According to HSE06 ΔSCF on r2SCAN geometries, an O atom (neighbours Ga at 1.87 Å (which has 4 O), Ga at 1.89 Å (4 O), Ga at 2.15 Å (5 O)) in amorphous Ga-Zn oxide (Ga:Zn = 2:1) (defect-free, quenched sample 5) (remark: not checked against measurements; a learned potential made the glass) has a ΔEB(O 1s) with respect to the pristine-film O average of -0.11 eV.

According to r2SCAN ΔSCF on HSE06 geometries, an O atom (bonded to 1 Zr at 1.90 Å and 1 Hf at 1.96 Å with an angle of 155°; 3.6 Å from the defect's centre; 1.3 Å into the amorphous Hf0.5Zr0.5O2 from the interface) at an O vacancy (charge 0; 2.7 Å into the amorphous Hf0.5Zr0.5O2 from the interface) in a stack of amorphous Hf0.5Zr0.5O2 on an amorphous SiO2 substrate (remark: atoms' shifts narrowly missed their lab check; one small model of the interface) has an O 1s binding energy shift relative to the average inside the defect-free amorphous Hf0.5Zr0.5O2 of -0.20 eV.

According to HSE06 ΔSCF on r2SCAN geometries, the O atom (of those within 4 Å) whose 1s level changes most at an O vacancy (charge +2) in Ga-Zn-O in the amorphous phase (Ga:Zn at. ratio 1:2) (remark: not checked against measurements; a learned potential made the glass; without the cell's charged background, about 0.2 eV higher per unit of positive charge; most sites include a lasting rearrangement of the glass) has a mean O 1s binding-energy shift of the 10 sites coordinated by 1 Ga and 3 Zn, referenced to the mean for O in the defect-free film of 0.30 eV.

According to LAK ΔSCF on r2SCAN geometries, an O atom (of a hydroxyl; neighbours Ga at 1.93 Å (which has 5 O), In at 2.21 Å (6 O), Ga at 2.34 Å (5 O); H at 0.983 Å; 0.98 Å from the defect) at interstitial H (charge +1; as a hydroxyl; nearest metals Ga at 2.4 Å, In at 2.6 Å, Ga at 2.8 Å, Ga at 2.9 Å and In at 3.0 Å) in amorphous In-Ga oxide (In:Ga = 2:1) (remark: a learned potential made the glass; without the cell's charged background, about 0.2 eV higher per unit of positive charge) has a ΔEB(O 1s) with respect to the pristine-film O average of 1.56 eV.

At the PBEsol ΔSCF on r2SCAN geometries level, a nearest-neighbor Zr_Al–C_Al pair in alpha-Al2O3 (charge +2, atom: O with 1 C at 1.30 Å and 1 Al at 2.01 Å, 1.3 Å from the defect) (remark: such values missed their lab check) shows an EB(O 1s) − EB(O 1s, perfect crystal) of 3.00 eV.

According to HSE06 ΔSCF on r2SCAN geometries, an O atom (neighbours Ga at 1.77 Å (which has 4 O), Zn at 1.92 Å (3 O), Zn at 2.01 Å (3 O); 2.58 Å from the defect) at interstitial H (charge -1; as H on metal; nearest metals Zn at 1.7 Å, Zn at 1.8 Å, Zn at 2.8 Å, Zn at 3.0 Å and In at 3.0 Å) in amorphous oxide with a metal composition of In:Ga:Zn = 1:1:2 (remark: not checked against measurements; a learned potential made the glass; usually not the lowest form at this charge; without the cell's charged background, about 0.2 eV higher per unit of positive charge) has a ΔEB(O 1s) with respect to the pristine-film O average of -0.98 eV.

According to HSE06 ΔSCF on r2SCAN+rVV10 geometries, a surface O atom (bonded to 5 La; 3.3 Å below the adsorbate-free surface's top heavy atom) beside the adsorbed product of the step O-H* + AlCl3 → O-AlCl2* + HCl on hexagonal La2O3(0001) hydroxylated to 10.0 OH groups/nm² (adsorbed at a surface density of 0.83 × 10¹⁴ per cm²) (remark: its lab check passed, but had no case like this; one of several forms of this termination; the surface is metastable, as it has a lower form; the substrate's O line converged slowly; the product may have lower forms; a little less sure, as it converged slowly) has a ΔBE(O 1s) vs. the substrate peak of -0.50 eV.

At the PBEsol ΔSCF on r2SCAN+rVV10 geometries level, an O atom (in HO2; bonded to O, and to Hf of the surface) of reacted O3 (split into HO2 (with H from the slab, on Hf) and H2NO (with NH2 from the slab, with no bond to the surface)) on aminated m-HfO2(001) (3.8 μ-NH2 nm⁻², 3.8 μ-OH nm⁻²) (adsorbed at a surface density of 0.95 × 10¹⁴ per cm²) (remark: not checked against measurements; the surface is metastable, as it has a lower form; other products may be lower) shows an O 1s core-level shift with respect to O bound to another O in gaseous O3 of -4.59 eV.